Computed values

DFT-PBEsol run on Zn3S2Se (P3m1) finished: V/N = 20.2 Å³ per atom
DFT-PBEsol run on tantalum niobium antimonide (TaNbSb2) (Imm2) finished: V/N = 20.7 Å³ per atom